{"compound": "BC2N", "space_group": "Pm", "method": "r2SCAN+rVV10", "exfoliation energy [meV/Å²]": 23.6}
{"compound": "WO3 (tungsten oxide)", "space_group": "R3c, no. 161", "experiment": "WO3 (monoclinic, P21/c): formation enthalpy -842.7 kJ/mol (298 K)", "method": "r2SCAN+D4", "enthalpy of formation [eV per atom]": -2.33}
{"compound": "CsAg3TiS4 (cesium silver titanium sulfide)", "space_group": "P-43m, no. 215", "method": "r2SCAN+rVV10", "static k value": 5.9}
{"compound": "CaPtSc2O5 (calcium platinum scandium oxide)", "space_group": "Cmcm, no. 63", "method": "hybrid DFT (HSE06)", "calculated band gap [eV]": 3.01}